Simulation summary

crystal, system, theory, remark, favoured charge state with the Fermi energy at the 4H-SiC VBM [e], thermodynamically stable charge state with the Fermi level at the 4H-SiC CBM [e]
C vacancy near the SiO2/4H-SiC interface on the polar faces (model 3), "0.7 Å into the 4H-SiC from interface 2, the C face, (000-1), of 4H-SiC against SiO2, at a site bonded to 4 Si", HSE06, one site in one model; shallow levels aren't counted; the defect moves or rebonds away from this site; includes a wider rearrangement of the stack, 2, 0.00